Simulation summary

Task: estimate the optB88-vdW//rev-vdW-DF2 result for the Al-terminated γ-TiAl(110) surface with adsorbed Al(N(CH₃)₂)F₂ (remark: the same calculation in rev-vdW-DF2 missed its lab check).
Answer: energy of adsorption (negative = exothermic) -2.56 eV and formation energy relative to Al(s), CH₄(g), NH₃(g), HF(g) and H₂(g) -3.89 eV